Simulation summary

We ran PBE+D3(BJ) on AgInBi [Imm2] (under uniaxial strain of +1% in the [010] direction) and found that its electronic density of states near the Fermi level (within about 0.2 eV) is 0.433 states/eV per atom, its Fermi velocity averaged over the Fermi surface is 9.189 10⁵ m/s and its uniaxial stress (tension positive) is 0.275 GPa.

We ran PBE on HfZrNi2Si4 [Pm] and found that its electronic density of states near the Fermi level (within about 0.2 eV) is 0.272 states/eV per atom.

When Pd2Ge [P63/mmc] is calculated with LAK, the electronic density of states near the Fermi level (within about 0.2 eV) is 0.465 states/eV per atom.

When Sc2V2GeSi [P4mm] (-1% uniaxial strain along [100]) is calculated with LDA, the electronic density of states near the Fermi level (within about 0.2 eV) is 1.119 states/eV per atom and the maximum atom-resolved spin moment is 0.000 μB.

When SiIn [F-43m] is calculated with LDA, the electronic density of states near the Fermi level (within about 0.2 eV) is 0.701 states/eV per atom and the Fermi velocity averaged over the Fermi surface is 6.711 10⁵ m/s.

When MoSnS2Se2 [P3m1] is calculated with vdW-DF2 (remark: doubtful), the electronic density of states near the Fermi level (within about 0.2 eV) is 0.277 states/eV per atom.

When copper magnesium tin sulfide [P-3m1] (under 6 GPa pressure) is calculated with AM05, the electronic density of states near the Fermi level (within about 0.2 eV) is 0.432 states/eV per atom.

When ordered Ta0.5Nb1.5Se3 [Pm] (biaxially strained by +2% in the (001) plane) is calculated with GFN1-xTB (tight binding), the electronic density of states near the Fermi level (within about 0.2 eV) is 0.880 states/eV per atom, the E(ε) − E(0) is 4.181 meV per atom and the ⟨σ∥⟩ (tension positive) is 1.552 GPa.

When BiVSe4 [P2/m] is calculated with LDA, the electronic density of states near the Fermi level (within about 0.2 eV) is 0.494 states/eV per atom, the maximum atom-resolved spin moment is 0.000 μB and the electron spin polarization in an energy window around EF is 40.64 %.

We ran AM05 on B2 IrAl (under 2.5 GPa pressure) and found that its electronic density of states near the Fermi level (within about 0.2 eV) is 0.260 states/eV per atom and its Fermi velocity averaged over the Fermi surface is 4.664 10⁵ m/s.

When PbSiGe2 [P-4m2] (under uniaxial strain of +1.2% in the [100] direction) is calculated with LDA (remark: doubtful), the electronic density of states near the Fermi level (within about 0.2 eV) is 0.045 states/eV per atom.

When Ag5AuSn2 [Pmm2] (fixed Ag5CuSn2 cell) is calculated with PBE, the electronic density of states near the Fermi level (within about 0.2 eV) is 0.294 states/eV per atom.

When GaSbTe3 [C2/m] is calculated with PBE+D3(BJ), the electronic density of states near the Fermi level (within about 0.2 eV) is 0.370 states/eV per atom.

When ordered Al0.75In0.25 [I4/mmm] (+2% biaxial (001) strain at constant perpendicular cell length) is calculated with LDA, the electronic density of states near the Fermi level (within about 0.2 eV) is 0.444 states/eV per atom, the Fermi velocity averaged over the Fermi surface is 13.79 10⁵ m/s, the E(ε) − E(0) is 5.993 meV per atom and the ⟨σ∥⟩ (tension positive) is 2.463 GPa.

When a nanosheet of Sn2W2MoS10 is calculated with PBEsol, the electronic density of states near the Fermi level (within about 0.2 eV) is 0.216 states/eV per atom.

We ran r²SCAN on RuCoNiSi6 [I4mm] (under 4.5 GPa pressure) and found that its electronic density of states near the Fermi level (within about 0.2 eV) is 0.309 states/eV per atom.

We ran PBEsol on Mn2FeCo [P4mm] (biaxially strained by -1.5% in the (110) plane) and found that its electronic density of states near the Fermi level (within about 0.2 eV) is 1.052 states/eV per atom, its Fermi velocity averaged over the Fermi surface is 1.823 10⁵ m/s, its electron spin polarization in an energy window around EF is 53.08 % and its maximum atom-resolved spin moment is 2.529 μB.

We ran PBE on Sr2AuSbS4 [Pmmm] (at 1.5 GPa) and found that its electronic density of states near the Fermi level (within about 0.2 eV) is 0.104 states/eV per atom.

We ran PBE on Ga2NP [R3m] and found that its electronic density of states near the Fermi level (within about 0.2 eV) is 0.075 states/eV per atom.

When Ti3P2Te3 [P-62m] (fixed Ti3P2Se3 cell) is calculated with r²SCAN, the electronic density of states near the Fermi level (within about 0.2 eV) is 0.491 states/eV per atom.

We ran WC on B2 CoGa and found that its electronic density of states near the Fermi level (within about 0.2 eV) is 0.717 states/eV per atom and its Fermi velocity averaged over the Fermi surface is 2.615 10⁵ m/s.

When barium iron niobate [P4/mmm] (under 7.5 GPa pressure) is calculated with PBEsol, the electronic density of states near the Fermi level (within about 0.2 eV) is 0.270 states/eV per atom, the electron spin polarization in an energy window around EF is -39.78 % and the maximum atom-resolved spin moment is 2.502 μB.

We ran PBE on Y3Ti3Al2C2 [P4mm] (biaxially strained by +1.5% in the (100) plane) and found that its electronic density of states near the Fermi level (within about 0.2 eV) is 0.718 states/eV per atom, its E(ε) − E(0) is 5.146 meV per atom and its ⟨σ∥⟩ (tension positive) is 2.871 GPa.

When ordered Hf0.5Ti0.5N [P-6m2] is calculated with PBE, the electronic density of states near the Fermi level (within about 0.2 eV) is 0.268 states/eV per atom.

We ran PW91 on MgCu2 [I4/mmm] (under uniaxial strain of -3% in the [100] direction) and found that its electronic density of states near the Fermi level (within about 0.2 eV) is 0.324 states/eV per atom and its Fermi velocity averaged over the Fermi surface is 10.41 10⁵ m/s.

We ran PBE on BaAu4Bi2 [R-3m] (+2% biaxial strain in the (0001) plane, other dimensions held) and found that its electronic density of states near the Fermi level (within about 0.2 eV) is 0.356 states/eV per atom, its E(ε) − E(0) is 6.434 meV per atom and its ⟨σ∥⟩ (tension positive) is 1.649 GPa.

We ran PBEsol on NiCuIn [P3m1] and found that its electronic density of states near the Fermi level (within about 0.2 eV) is 0.471 states/eV per atom.

When manganese disulfide [Pnnm] (under uniaxial strain of -0.75% in the [100] direction) is calculated with PBEsol, the electronic density of states near the Fermi level (within about 0.2 eV) is 0.278 states/eV per atom, the maximum atom-resolved spin moment is 1.060 μB, the E(ε) − E(0) is 0.627 meV per atom and the uniaxial stress (tension positive) is -1.930 GPa. When unstrained MnS2 (Pa-3) is measured, the ordered moment is 5 μB (for Mn, 4.2 K).

When WMoP2Cl2 [P-6m2] (under 6 GPa pressure) is calculated with r²SCAN, the electronic density of states near the Fermi level (within about 0.2 eV) is 0.627 states/eV per atom.

We ran r²SCAN on PbCaTa2O6 [P4/mmm] (under 8 GPa pressure) and found that its electronic density of states near the Fermi level (within about 0.2 eV) is 0.366 states/eV per atom.

We ran PBE on CsCl-type MgLa (biaxially strained by -3% in the (001) plane) and found that its electronic density of states near the Fermi level (within about 0.2 eV) is 1.058 states/eV per atom, its Fermi velocity averaged over the Fermi surface is 3.586 10⁵ m/s, its E(ε) − E(0) is 7.904 meV per atom and its ⟨σ∥⟩ (tension positive) is -1.295 GPa.

We ran PBE on Nb2Zr2N3 [I4/mmm] and found that its electronic density of states near the Fermi level (within about 0.2 eV) is 0.478 states/eV per atom.